Computed values

Calculations on rhombohedral P3Sn (R-3m, #166) (external pressure of 2 GPa) with PBE yield a lowest zone-center optical phonon frequency (negative if imaginary) of 69.15 cm-1.

With MACE-MPA-0 (machine-learned potential), we obtain for monoclinic Ge2HfSi2Ta (C2, #5) a lowest zone-center optical phonon frequency (negative if imaginary) of 94.73 cm-1.

With PBEsol, we obtain for orthorhombic Hf3Zr (Pmm2, #25) (under biaxial strain of +2.4% in the (010) plane) a lowest zone-center optical phonon frequency (negative if imaginary) of 58.24 cm-1.

Calculations on WMoCSi (P3m1) with PET-MAD-S 1.6 (machine-learned potential) yield a lowest zone-center optical phonon frequency (negative if imaginary) of 161.3 cm-1.

With r²SCAN+D3(BJ), we obtain for trigonal Te (under biaxial strain of +3.6% in the (0001) plane) a lowest zone-center optical phonon frequency (negative if imaginary) of 84.92 cm-1.

With EAM (force field), we obtain for orthorhombic AgPtW2 (Pmm2, #25) a lowest zone-center optical phonon frequency (negative if imaginary) of 28.66 cm-1.

With PET-OMat-S (machine-learned potential), we obtain for AcN (P63mc) (+1.5% biaxial strain in the (0001) plane, other dimensions held) a lowest zone-center optical phonon frequency (negative if imaginary) of 63.77 cm-1.

With PET-OMat-S (machine-learned potential), we obtain for orthorhombic NbO4Ru (Cmmm, #65) a lowest zone-center optical phonon frequency (negative if imaginary) of -93.90 cm-1.